Relaxed structures from a DFT study of P on Si's site at the Si core of the basal 90° Shockley partial in SiC (P63mc)

They can include metastable forms and reference structures, such as a clean host or a free molecule. Learned potentials proposed many of the starting structures, and made any amorphous part.

The defect in the dipole's cell (C448PSi447, charge -2, net moment 1 μB), relaxed in r2SCAN:
896
Lattice="19.5304 -20.1947 -1.4829 17.7455 20.1947 1.5496 0 0 12.3107" pbc="T T T"
C 7.014 -2.982 -0.082
Si 5.336 -2.255 -0.096
C 19.114 -17.968 -0.001
Si 20.907 -17.344 -0.013
C 15.697 -15.423 0.019
C 20.99 -15.449 0.004
Si 17.466 -14.802 0.015
Si 22.78 -14.823 0.004
C 17.503 -12.907 0.026
C 22.818 -12.918 0.025
Si 15.736 -12.281 0.03
Si 21.044 -12.283 0.026
Si 26.391 -12.306 0.044
C 10.429 -10.424 0.03
C 15.737 -10.399 0.04
C 21.054 -10.388 0.038
C 26.401 -10.39 0.047
Si 13.962 -9.785 0.04
Si 19.273 -9.758 0.041
Si 24.621 -9.738 0.043
C 8.648 -7.958 0.006
C 24.617 -7.824 0.049
Si 10.42 -7.364 0.039
C 31.817 -5.308 0.045
Si 6.936 -4.857 -0.031
Si 28.183 -4.55 0.048
C 33.749 -2.81 0.028
C 28.175 -2.584 0.043
Si 31.979 -2.135 0.033
C 13.94 -7.904 0.052
C 19.25 -7.863 0.053
C 29.974 -7.816 0.054
Si 15.695 -7.261 0.057
Si 21.023 -7.226 0.052
Si 26.402 -7.16 0.051
C 10.412 -5.512 0.06
C 15.642 -5.377 0.075
C 20.965 -5.337 0.061
C 26.386 -5.245 0.053
Si 12.138 -4.823 0.08
Si 17.39 -4.727 0.072
Si 22.737 -4.684 0.058
C 12.082 -2.936 0.123
C 17.27 -2.836 0.086
C 22.611 -2.797 0.063
Si 15.478 -2.219 0.105
Si 20.789 -2.183 0.07
Si 26.217 -2.042 0.054
C 15.245 -0.334 0.13
C 20.551 -0.303 0.074
C 25.838 -0.206 0.062
Si 18.758 0.322 0.087
Si 10.32 -2.41 0.152
Si 13.423 0.278 0.184
C 9.896 -0.576 0.449
C 8.309 -0.56 1.102
Si 7.891 -2.394 1.443
C 2.939 -0.318 1.433
Si 4.763 0.293 1.377
C 4.943 2.185 1.44
Si 6.78 2.77 1.442
Si 18.25 -17.333 1.542
C 23.661 -15.469 1.539
Si 20.113 -14.811 1.547
Si 7.768 -7.357 1.539
C 7.781 -5.499 1.522
C 4.442 -2.877 1.455
Si 2.718 -2.214 1.465
C 29.678 -0.156 1.509
Si 36.696 0.333 1.543
C 6.823 4.679 1.496
Si 10.43 10.45 1.543
C 15.802 12.311 1.538
C 21.101 12.281 1.537
Si 17.586 12.932 1.534
Si 22.873 12.882 1.537
Si 12.242 12.987 1.536
C 17.649 14.824 1.519
C 22.911 14.76 1.516
Si 14.103 15.492 1.523
Si 19.438 15.451 1.51
C 19.562 17.348 1.484
Si 17.818 17.996 1.495
C 18.335 -15.44 1.551
Si 14.833 -14.783 1.56
C 14.86 -12.896 1.567
C 20.155 -12.911 1.562
C 25.491 -12.94 1.576
Si 13.09 -12.282 1.57
Si 18.384 -12.283 1.566
Si 23.715 -12.289 1.568
C 13.088 -10.411 1.576
C 18.39 -10.394 1.578
C 23.727 -10.384 1.579
Si 11.312 -9.816 1.572
Si 16.613 -9.767 1.581
Si 21.943 -9.749 1.579
Si 27.292 -9.734 1.589
C 11.301 -7.951 1.578
C 16.587 -7.877 1.594
C 21.928 -7.847 1.589
C 27.298 -7.809 1.589
Si 13.053 -7.304 1.593
Si 18.351 -7.242 1.594
Si 23.708 -7.199 1.589
Si 29.081 -7.153 1.592
C 13.017 -5.428 1.614
C 18.292 -5.355 1.607
C 23.664 -5.305 1.595
C 29.096 -5.223 1.588
Si 9.543 -4.922 1.601
Si 14.751 -4.754 1.618
Si 20.052 -4.71 1.603
Si 25.447 -4.626 1.593
Si 30.927 -4.643 1.584
C 14.647 -2.861 1.644
C 19.925 -2.82 1.61
C 25.345 -2.738 1.593
C 31.008 -2.746 1.575
Si 18.121 -2.201 1.623
Si 34.678 -2.182 1.564
Si 23.483 -2.145 1.6
Si 29.21 -2.02 1.569
C 17.903 -0.316 1.63
C 23.191 -0.277 1.597
C 34.905 -0.29 1.558
Si 21.407 0.335 1.605
Si 31.446 0.391 1.554
C 10.507 2.086 1.644
C 15.93 2.203 1.63
C 21.24 2.23 1.6
C 31.604 2.28 1.568
C 26.432 2.375 1.589
Si 12.301 2.771 1.638
Si 17.697 2.837 1.612
Si 22.988 2.867 1.592
Si 33.369 2.881 1.563
Si 28.164 2.993 1.584
C 12.235 4.675 1.596
C 17.61 4.727 1.591
C 22.918 4.757 1.582
C 28.184 4.853 1.569
Si 8.628 5.293 1.559
Si 14.019 5.334 1.592
Si 19.379 5.363 1.584
Si 24.668 5.414 1.578
Si 29.948 5.437 1.575
C 8.638 7.225 1.553
C 13.991 7.242 1.572
C 19.337 7.257 1.57
C 24.642 7.292 1.573
C 29.955 7.312 1.579
Si 12.204 7.871 1.566
Si 17.559 7.879 1.569
Si 22.871 7.885 1.569
Si 28.179 7.907 1.577
C 12.206 9.783 1.551
C 17.55 9.771 1.555
C 22.857 9.762 1.558
Si 15.777 10.41 1.551
Si 21.091 10.392 1.553
Si 26.398 10.37 1.566
C 9.558 -3.091 1.663
Si 12.866 -2.262 1.671
Si 16.098 0.308 1.657
Si 26.656 0.501 1.656
C 12.572 -0.378 1.752
Si 10.703 0.185 1.886
Si 7.493 0.207 2.751
C 5.623 -0.36 2.886
Si 6.936 -4.857 3.047
C 7.014 -2.982 2.995
Si 5.336 -2.255 2.982
Si 2.079 0.321 2.983
C 7.687 2.106 2.971
C 2.248 2.214 3.002
Si 4.059 2.828 2.989
Si 5.933 5.338 3.037
Si 22.073 15.419 3.046
C 16.906 17.363 3.039
C 19.112 -17.969 3.077
Si 20.905 -17.345 3.064
C 15.695 -15.425 3.096
C 20.989 -15.449 3.082
Si 17.464 -14.803 3.093
Si 22.779 -14.824 3.082
C 17.503 -12.908 3.103
C 22.818 -12.918 3.102
Si 15.736 -12.281 3.108
Si 21.043 -12.283 3.103
Si 26.391 -12.306 3.122
C 10.429 -10.424 3.108
C 15.737 -10.399 3.117
C 21.053 -10.389 3.116
C 26.401 -10.39 3.125
Si 13.962 -9.785 3.118
Si 19.273 -9.759 3.119
Si 24.621 -9.738 3.12
C 8.648 -7.958 3.084
C 13.94 -7.904 3.13
C 19.249 -7.863 3.131
C 24.617 -7.824 3.127
C 29.974 -7.816 3.132
Si 10.42 -7.364 3.116
Si 15.695 -7.261 3.135
Si 21.023 -7.226 3.13
Si 26.401 -7.16 3.128
C 10.412 -5.513 3.138
C 20.965 -5.337 3.139
C 31.817 -5.311 3.122
C 26.385 -5.245 3.13
Si 17.39 -4.727 3.149
Si 22.737 -4.684 3.136
Si 28.182 -4.546 3.125
C 22.611 -2.796 3.139
C 33.747 -2.809 3.105
C 28.174 -2.577 3.117
Si 20.789 -2.183 3.147
Si 31.973 -2.139 3.113
Si 26.203 -2.043 3.137
C 20.551 -0.302 3.147
C 32.263 -0.259 3.098
Si 34.047 0.348 3.096
Si 24.017 0.36 3.148
Si 28.77 0.528 3.072
C 34.217 2.241 3.1
C 23.854 2.257 3.132
C 29.012 2.394 3.111
Si 9.544 2.695 3.136
Si 20.353 2.848 3.138
Si 25.572 2.944 3.129
Si 30.763 2.93 3.11
C 9.528 4.63 3.115
C 14.932 4.712 3.135
C 20.271 4.737 3.124
C 25.545 4.82 3.117
C 30.817 4.812 3.111
Si 11.32 5.301 3.127
Si 16.708 5.354 3.127
Si 22.032 5.375 3.119
Si 27.303 5.445 3.114
C 11.31 7.225 3.107
C 16.669 7.253 3.11
C 21.994 7.265 3.109
C 27.296 7.314 3.114
Si 9.531 7.874 3.092
Si 14.885 7.876 3.108
Si 20.221 7.88 3.107
Si 25.521 7.898 3.111
C 9.538 9.796 3.082
C 14.882 9.775 3.093
C 20.207 9.766 3.094
C 25.512 9.765 3.105
Si 13.105 10.424 3.088
Si 18.439 10.403 3.091
Si 23.74 10.378 3.096
C 13.128 12.333 3.077
C 18.459 12.299 3.075
C 23.74 12.254 3.08
Si 14.921 12.949 3.075
Si 20.236 12.916 3.072
C 14.981 14.843 3.063
C 20.292 14.806 3.053
Si 16.782 15.467 3.056
C 15.642 -5.377 3.152
Si 12.138 -4.823 3.157
C 12.082 -2.936 3.201
C 17.27 -2.835 3.163
Si 10.32 -2.41 3.23
Si 15.478 -2.219 3.182
C 15.245 -0.334 3.207
C 25.764 -0.221 3.162
Si 18.758 0.322 3.162
C 13.24 2.172 3.188
C 18.595 2.216 3.151
Si 15.015 2.819 3.166
Si 13.423 0.278 3.262
C 9.896 -0.576 3.527
C 8.309 -0.56 4.18
C 4.442 -2.877 4.533
Si 7.891 -2.394 4.52
Si 2.718 -2.214 4.543
C 2.939 -0.318 4.511
Si 4.763 0.293 4.455
C 4.943 2.185 4.518
Si 6.78 2.77 4.52
Si 18.247 -17.334 4.619
C 23.661 -15.469 4.617
C 18.334 -15.441 4.628
Si 14.831 -14.784 4.637
Si 20.112 -14.811 4.625
C 14.859 -12.897 4.645
C 20.155 -12.912 4.64
Si 13.09 -12.282 4.647
Si 18.384 -12.283 4.644
Si 23.714 -12.289 4.646
Si 11.312 -9.817 4.65
Si 7.768 -7.358 4.617
C 7.78 -5.499 4.6
Si 34.675 -2.182 4.642
C 34.895 -0.29 4.634
C 29.656 -0.186 4.619
Si 36.69 0.333 4.62
Si 31.413 0.381 4.637
C 31.595 2.274 4.644
Si 33.36 2.878 4.641
C 6.823 4.679 4.574
Si 8.628 5.293 4.637
C 8.638 7.225 4.631
C 13.991 7.242 4.649
C 19.337 7.258 4.648
Si 12.204 7.871 4.643
Si 17.559 7.879 4.646
Si 22.871 7.886 4.647
C 12.206 9.783 4.628
C 17.55 9.771 4.632
C 22.857 9.762 4.636
Si 15.777 10.41 4.629
Si 21.091 10.392 4.631
Si 26.398 10.37 4.644
Si 10.43 10.45 4.621
C 15.802 12.311 4.615
C 21.101 12.281 4.614
Si 17.586 12.932 4.612
Si 22.873 12.882 4.614
Si 12.242 12.985 4.614
C 17.649 14.824 4.597
C 22.911 14.76 4.593
Si 14.102 15.491 4.6
Si 19.438 15.451 4.588
C 19.562 17.348 4.562
Si 17.817 17.996 4.573
C 18.02 19.892 4.56
C 25.491 -12.941 4.654
C 13.088 -10.411 4.654
C 18.389 -10.394 4.656
C 23.727 -10.385 4.656
Si 16.613 -9.767 4.659
Si 21.943 -9.75 4.657
Si 27.292 -9.735 4.666
C 11.301 -7.951 4.656
C 16.587 -7.876 4.671
C 21.927 -7.848 4.667
C 27.297 -7.81 4.667
Si 13.053 -7.304 4.67
Si 18.351 -7.242 4.672
Si 23.707 -7.2 4.667
Si 29.08 -7.152 4.669
C 13.017 -5.428 4.692
C 18.292 -5.355 4.685
C 23.662 -5.307 4.673
C 29.094 -5.223 4.665
Si 9.543 -4.922 4.678
Si 14.751 -4.754 4.696
Si 20.052 -4.71 4.68
Si 25.445 -4.63 4.671
Si 30.927 -4.646 4.661
C 9.558 -3.091 4.741
C 14.648 -2.861 4.721
C 19.925 -2.82 4.687
C 31.009 -2.756 4.653
C 25.338 -2.744 4.673
Si 12.866 -2.262 4.748
Si 18.121 -2.2 4.7
Si 23.478 -2.144 4.678
Si 29.21 -2.018 4.653
C 17.903 -0.316 4.707
C 23.164 -0.278 4.681
Si 16.098 0.309 4.734
Si 21.393 0.335 4.686
Si 26.635 0.503 4.709
C 10.508 2.086 4.722
C 15.93 2.203 4.707
C 21.235 2.23 4.678
C 26.422 2.382 4.668
Si 12.301 2.771 4.715
Si 17.696 2.837 4.689
Si 22.984 2.869 4.67
Si 28.161 2.992 4.655
C 12.235 4.675 4.674
C 17.61 4.727 4.668
C 22.916 4.759 4.659
C 28.18 4.857 4.652
Si 14.02 5.334 4.669
Si 19.379 5.363 4.661
Si 24.668 5.416 4.656
Si 29.946 5.436 4.652
C 24.642 7.293 4.65
C 29.955 7.313 4.656
Si 28.179 7.906 4.655
C 12.572 -0.378 4.829
Si 10.704 0.185 4.964
Si 7.493 0.207 5.829
C 5.624 -0.36 5.964
C 7.687 2.106 6.048
Si 20.905 -17.345 6.142
Si 6.936 -4.857 6.125
C 7.014 -2.982 6.073
Si 5.336 -2.255 6.059
Si 2.078 0.321 6.06
C 2.248 2.214 6.08
Si 4.059 2.828 6.066
Si 5.932 5.337 6.114
Si 20.236 12.916 6.15
C 14.98 14.843 6.141
C 20.292 14.806 6.131
Si 22.073 15.419 6.124
Si 16.781 15.467 6.133
C 16.904 17.364 6.116
C 19.112 -17.969 6.153
C 15.695 -15.425 6.174
C 20.989 -15.449 6.16
Si 17.464 -14.803 6.17
Si 22.779 -14.824 6.16
C 17.503 -12.908 6.181
C 22.818 -12.918 6.18
Si 15.736 -12.281 6.185
Si 21.043 -12.284 6.181
Si 26.391 -12.306 6.199
C 10.429 -10.424 6.186
C 15.737 -10.399 6.195
C 21.053 -10.389 6.194
C 26.401 -10.39 6.202
Si 13.962 -9.785 6.196
Si 19.273 -9.759 6.197
Si 24.621 -9.738 6.198
C 8.648 -7.958 6.161
C 13.94 -7.904 6.208
C 19.249 -7.863 6.208
C 24.616 -7.825 6.205
C 29.973 -7.816 6.209
Si 10.42 -7.364 6.194
Si 15.695 -7.261 6.213
Si 21.022 -7.226 6.208
Si 26.401 -7.161 6.206
C 10.412 -5.513 6.216
C 15.642 -5.377 6.23
C 20.964 -5.338 6.217
C 31.817 -5.314 6.201
C 26.384 -5.248 6.208
Si 12.138 -4.823 6.235
Si 17.39 -4.727 6.227
Si 22.736 -4.684 6.214
Si 28.18 -4.546 6.204
C 17.271 -2.835 6.241
C 22.608 -2.798 6.217
C 33.746 -2.81 6.184
C 28.17 -2.581 6.198
Si 20.787 -2.182 6.225
Si 31.97 -2.14 6.188
Si 26.202 -2.045 6.211
C 20.543 -0.302 6.228
C 32.255 -0.26 6.18
C 25.752 -0.225 6.221
Si 18.754 0.322 6.242
Si 34.039 0.348 6.174
Si 24.007 0.36 6.219
Si 28.769 0.518 6.176
C 18.594 2.216 6.229
C 34.214 2.24 6.177
C 23.85 2.258 6.209
C 29.008 2.389 6.189
Si 9.544 2.695 6.214
Si 15.016 2.819 6.244
Si 20.351 2.849 6.217
Si 25.567 2.948 6.204
Si 30.758 2.926 6.186
C 9.528 4.63 6.193
C 14.932 4.712 6.213
C 20.271 4.738 6.202
C 25.542 4.824 6.196
C 30.816 4.81 6.189
Si 11.32 5.301 6.204
Si 16.709 5.354 6.205
Si 22.032 5.375 6.197
Si 27.301 5.447 6.193
C 11.311 7.225 6.184
C 16.67 7.253 6.188
C 21.994 7.265 6.187
C 27.295 7.317 6.193
Si 9.531 7.874 6.17
Si 14.885 7.876 6.186
Si 20.221 7.88 6.185
Si 25.52 7.899 6.189
C 9.538 9.796 6.16
C 14.882 9.775 6.17
C 20.207 9.766 6.172
C 25.511 9.766 6.183
Si 13.105 10.423 6.166
Si 18.439 10.403 6.168
Si 23.739 10.378 6.173
C 13.128 12.333 6.154
C 18.459 12.299 6.153
C 23.74 12.254 6.158
Si 14.92 12.949 6.152
C 12.082 -2.936 6.278
Si 10.32 -2.41 6.308
Si 15.479 -2.219 6.26
C 15.246 -0.334 6.285
Si 13.423 0.278 6.339
C 13.24 2.172 6.265
C 9.896 -0.576 6.604
C 8.309 -0.56 7.258
Si 4.763 0.293 7.532
C 4.442 -2.877 7.611
Si 7.891 -2.394 7.598
Si 2.718 -2.214 7.62
C 2.939 -0.318 7.587
C 4.943 2.185 7.595
Si 6.78 2.77 7.598
C 19.561 17.349 7.639
Si 17.816 17.996 7.65
C 18.017 19.892 7.637
Si 18.249 -17.333 7.696
C 23.661 -15.469 7.694
C 18.335 -15.44 7.706
Si 14.832 -14.783 7.714
Si 20.113 -14.811 7.702
C 14.86 -12.897 7.723
C 20.155 -12.911 7.717
C 25.491 -12.941 7.732
Si 13.09 -12.282 7.724
Si 18.384 -12.283 7.721
Si 23.715 -12.289 7.723
C 13.088 -10.411 7.732
C 18.39 -10.394 7.733
C 23.727 -10.385 7.734
Si 11.312 -9.816 7.727
Si 16.613 -9.767 7.736
Si 21.943 -9.75 7.735
Si 27.292 -9.735 7.744
C 11.301 -7.951 7.734
C 16.587 -7.877 7.749
C 21.927 -7.848 7.745
C 27.297 -7.81 7.745
Si 7.768 -7.358 7.694
Si 13.053 -7.304 7.748
Si 18.351 -7.242 7.75
Si 23.707 -7.2 7.745
Si 29.079 -7.152 7.747
C 7.781 -5.499 7.678
C 29.094 -5.223 7.743
Si 25.444 -4.63 7.748
Si 30.927 -4.646 7.738
C 31.009 -2.756 7.73
C 25.338 -2.745 7.75
Si 34.674 -2.182 7.718
Si 29.21 -2.017 7.734
C 34.894 -0.29 7.711
C 29.655 -0.186 7.739
Si 36.689 0.333 7.697
Si 31.411 0.38 7.724
Si 26.632 0.501 7.743
C 31.595 2.273 7.723
C 26.421 2.382 7.739
Si 22.983 2.869 7.748
Si 33.359 2.877 7.717
Si 28.16 2.991 7.728
C 6.823 4.679 7.651
C 17.61 4.727 7.747
C 22.916 4.759 7.738
C 28.179 4.857 7.731
Si 8.628 5.293 7.714
Si 14.02 5.334 7.747
Si 19.379 5.363 7.74
Si 24.667 5.416 7.735
Si 29.946 5.435 7.729
C 8.638 7.225 7.708
C 13.991 7.242 7.727
C 19.337 7.258 7.726
C 24.642 7.294 7.729
C 29.955 7.312 7.734
Si 12.204 7.871 7.721
Si 17.559 7.879 7.724
Si 22.871 7.886 7.725
Si 28.179 7.906 7.733
C 12.206 9.783 7.706
C 17.55 9.771 7.71
C 22.857 9.762 7.714
Si 15.777 10.41 7.707
Si 21.091 10.392 7.708
Si 26.398 10.37 7.722
Si 10.429 10.45 7.699
C 15.801 12.311 7.693
C 21.101 12.281 7.692
Si 17.585 12.932 7.689
Si 22.873 12.882 7.692
Si 12.242 12.984 7.692
C 17.648 14.824 7.674
C 22.911 14.76 7.671
Si 14.1 15.491 7.678
Si 19.437 15.451 7.666
C 13.017 -5.428 7.77
C 18.292 -5.355 7.762
C 23.662 -5.307 7.751
Si 9.543 -4.922 7.756
Si 14.751 -4.754 7.773
Si 20.052 -4.71 7.759
C 9.558 -3.091 7.818
C 14.648 -2.861 7.799
C 19.925 -2.82 7.766
Si 12.866 -2.262 7.826
Si 18.121 -2.2 7.779
Si 23.477 -2.144 7.755
C 17.903 -0.315 7.788
C 23.161 -0.278 7.757
Si 16.098 0.309 7.813
Si 21.391 0.335 7.764
C 10.508 2.086 7.8
C 15.93 2.203 7.786
C 21.235 2.231 7.756
Si 12.301 2.771 7.793
Si 17.696 2.837 7.768
C 12.235 4.675 7.752
C 12.572 -0.378 7.907
Si 10.704 0.185 8.042
Si 7.493 0.207 8.906
C 5.623 -0.36 9.041
Si 5.336 -2.255 9.137
Si 2.079 0.321 9.137
C 7.687 2.106 9.126
Si 4.059 2.828 9.143
C 19.114 -17.968 9.231
Si 20.906 -17.344 9.219
C 20.99 -15.449 9.237
Si 17.466 -14.802 9.248
Si 22.78 -14.823 9.237
C 8.648 -7.958 9.239
Si 6.936 -4.857 9.202
C 7.014 -2.982 9.151
C 2.248 2.214 9.157
Si 5.933 5.338 9.192
Si 9.531 7.874 9.248
C 9.538 9.796 9.237
C 14.882 9.775 9.248
C 20.207 9.766 9.249
Si 13.105 10.423 9.244
Si 18.439 10.403 9.246
C 13.128 12.333 9.233
C 18.459 12.299 9.231
C 23.74 12.254 9.235
Si 14.92 12.949 9.23
Si 20.236 12.916 9.227
C 14.98 14.843 9.218
C 20.292 14.806 9.208
Si 22.072 15.419 9.202
Si 16.781 15.467 9.211
C 16.904 17.364 9.194
C 15.697 -15.423 9.251
C 17.503 -12.907 9.259
C 22.818 -12.918 9.258
Si 15.736 -12.281 9.262
Si 21.044 -12.283 9.259
Si 26.391 -12.306 9.277
C 10.429 -10.424 9.264
C 15.737 -10.399 9.273
C 21.054 -10.389 9.271
C 26.401 -10.39 9.28
Si 13.962 -9.785 9.273
Si 19.273 -9.758 9.274
Si 24.621 -9.738 9.276
C 13.94 -7.904 9.285
C 19.249 -7.863 9.286
C 24.617 -7.824 9.282
C 29.974 -7.816 9.287
Si 10.42 -7.364 9.272
Si 15.695 -7.261 9.29
Si 21.023 -7.226 9.285
Si 26.401 -7.16 9.284
C 10.412 -5.512 9.293
C 15.642 -5.377 9.308
C 20.965 -5.337 9.295
C 31.817 -5.312 9.279
C 26.385 -5.245 9.286
Si 12.138 -4.823 9.312
Si 17.39 -4.727 9.305
Si 22.737 -4.684 9.292
Si 28.181 -4.546 9.282
C 17.271 -2.835 9.319
C 22.611 -2.796 9.297
C 33.747 -2.809 9.262
C 28.173 -2.575 9.28
Si 15.478 -2.219 9.338
Si 20.789 -2.182 9.304
Si 31.973 -2.139 9.264
Si 26.202 -2.042 9.283
C 20.55 -0.302 9.31
C 32.26 -0.259 9.263
C 25.752 -0.222 9.276
Si 18.758 0.322 9.322
Si 34.045 0.348 9.253
Si 24.011 0.361 9.289
Si 28.758 0.525 9.282
C 13.24 2.172 9.343
C 18.595 2.216 9.308
C 34.217 2.24 9.254
C 23.852 2.258 9.287
C 29.011 2.392 9.267
Si 9.544 2.695 9.292
Si 15.015 2.819 9.322
Si 20.353 2.848 9.296
Si 25.571 2.944 9.277
Si 30.761 2.929 9.261
C 9.528 4.63 9.271
C 14.932 4.712 9.29
C 20.271 4.737 9.281
C 25.544 4.82 9.275
C 30.817 4.811 9.267
Si 11.32 5.301 9.282
Si 16.708 5.354 9.283
Si 22.032 5.375 9.276
Si 27.303 5.444 9.271
C 11.31 7.225 9.262
C 16.669 7.253 9.266
C 21.994 7.265 9.265
C 27.296 7.314 9.273
Si 14.885 7.876 9.263
Si 20.221 7.88 9.263
Si 25.521 7.898 9.268
C 25.512 9.765 9.261
Si 23.74 10.378 9.251
C 12.082 -2.936 9.356
Si 10.32 -2.41 9.385
C 15.245 -0.334 9.363
Si 13.423 0.278 9.417
C 9.896 -0.576 9.682
C 8.309 -0.56 10.335
Si 4.763 0.293 10.61
C 4.442 -2.877 10.688
Si 7.891 -2.394 10.676
Si 2.718 -2.214 10.698
C 2.939 -0.318 10.665
C 4.943 2.185 10.673
Si 6.78 2.77 10.675
C 6.823 4.679 10.729
C 22.911 14.76 10.748
Si 19.438 15.451 10.743
C 19.562 17.348 10.717
Si 17.817 17.996 10.727
C 18.02 19.892 10.713
Si 18.252 -17.332 10.774
C 23.662 -15.468 10.772
C 18.336 -15.439 10.784
Si 14.834 -14.784 10.793
Si 20.114 -14.81 10.78
C 14.859 -12.898 10.8
C 20.155 -12.911 10.795
C 25.491 -12.94 10.809
Si 13.09 -12.282 10.802
Si 18.385 -12.283 10.799
Si 23.715 -12.289 10.801
C 13.088 -10.411 10.809
C 18.39 -10.393 10.811
C 23.727 -10.384 10.812
Si 11.313 -9.816 10.805
Si 16.613 -9.767 10.814
Si 21.943 -9.749 10.812
Si 27.292 -9.734 10.822
C 11.301 -7.951 10.811
C 16.587 -7.877 10.827
C 21.928 -7.848 10.822
C 27.298 -7.809 10.822
Si 7.768 -7.357 10.772
Si 13.053 -7.303 10.826
Si 18.351 -7.242 10.827
Si 23.708 -7.199 10.822
Si 29.08 -7.153 10.824
C 7.78 -5.499 10.755
C 13.017 -5.428 10.847
C 18.292 -5.355 10.84
C 23.664 -5.306 10.828
C 29.095 -5.223 10.82
Si 9.543 -4.922 10.834
Si 20.052 -4.71 10.836
Si 25.447 -4.626 10.826
Si 30.926 -4.643 10.816
C 19.925 -2.82 10.844
C 25.344 -2.738 10.83
C 31.008 -2.746 10.808
Si 34.678 -2.182 10.796
Si 23.482 -2.145 10.834
Si 29.208 -2.02 10.82
C 23.187 -0.277 10.842
C 34.904 -0.29 10.786
Si 21.405 0.335 10.846
Si 36.695 0.333 10.773
Si 31.443 0.391 10.808
Si 26.654 0.499 10.776
C 21.239 2.23 10.835
C 31.603 2.279 10.8
C 26.431 2.375 10.817
Si 17.697 2.837 10.846
Si 22.988 2.867 10.826
Si 33.368 2.881 10.795
Si 28.163 2.991 10.798
C 12.235 4.675 10.829
C 17.61 4.727 10.824
C 22.918 4.758 10.816
C 28.183 4.852 10.815
Si 8.628 5.293 10.792
Si 14.019 5.334 10.825
Si 19.379 5.363 10.817
Si 24.668 5.414 10.813
Si 29.948 5.436 10.806
C 8.638 7.225 10.786
C 13.991 7.242 10.805
C 19.337 7.257 10.803
C 24.642 7.292 10.807
C 29.955 7.312 10.812
Si 12.204 7.871 10.799
Si 17.559 7.879 10.802
Si 22.871 7.885 10.803
Si 28.179 7.907 10.811
C 12.206 9.783 10.784
C 17.55 9.771 10.788
C 22.857 9.762 10.792
Si 15.777 10.41 10.785
Si 21.091 10.392 10.786
Si 26.398 10.37 10.799
Si 10.43 10.45 10.776
C 15.802 12.311 10.771
C 21.101 12.281 10.77
Si 17.586 12.932 10.767
Si 22.873 12.882 10.77
Si 12.242 12.985 10.77
C 17.648 14.824 10.752
Si 14.101 15.492 10.756
Si 14.751 -4.754 10.851
C 9.558 -3.091 10.896
C 14.647 -2.861 10.877
Si 12.866 -2.262 10.904
Si 18.121 -2.2 10.856
C 17.903 -0.316 10.865
C 29.674 -0.155 10.853
Si 16.098 0.308 10.891
C 10.507 2.086 10.877
C 15.93 2.203 10.863
Si 12.301 2.771 10.871
C 12.572 -0.378 10.985
Si 10.703 0.185 11.119
Si 7.493 0.207 11.984
C 5.623 -0.36 12.119
Si 2.08 0.322 12.215
C 7.687 2.106 12.204
C 2.249 2.214 12.235
Si 4.059 2.828 12.221
C 32.288 -0.257 12.336
Si 34.062 0.349 12.329
P 28.812 0.534 12.336
C 34.221 2.242 12.332
C 29.025 2.354 12.344
Si 30.78 2.931 12.341
C 9.528 4.63 12.348
C 30.814 4.809 12.344
Si 5.933 5.338 12.27
Si 27.301 5.448 12.348
C 11.31 7.225 12.339
C 16.669 7.253 12.343
C 21.994 7.264 12.343
C 27.295 7.316 12.349
Si 9.531 7.874 12.325
Si 14.884 7.876 12.341
Si 20.221 7.88 12.34
Si 25.52 7.899 12.345
C 9.538 9.796 12.315
C 14.882 9.775 12.326
C 20.207 9.766 12.327
C 25.512 9.766 12.338
Si 13.105 10.424 12.321
Si 18.439 10.403 12.324
Si 23.74 10.378 12.329
C 13.128 12.333 12.31
C 18.459 12.299 12.308
C 23.74 12.254 12.313
Si 14.921 12.949 12.308
Si 20.236 12.916 12.305
C 14.981 14.843 12.296
C 20.293 14.806 12.286
Si 22.073 15.419 12.279
Si 16.781 15.467 12.289
C 16.906 17.363 12.272
Si 24.056 0.362 12.373
C 13.24 2.172 12.421
C 18.596 2.216 12.385
C 23.861 2.256 12.365
Si 9.544 2.695 12.369
Si 15.015 2.819 12.399
Si 20.354 2.848 12.372
Si 25.578 2.94 12.358
C 14.932 4.712 12.368
C 20.271 4.737 12.358
C 25.547 4.817 12.352
Si 11.32 5.301 12.36
Si 16.708 5.354 12.36
Si 22.032 5.375 12.353
C 18.021 19.892 13.792
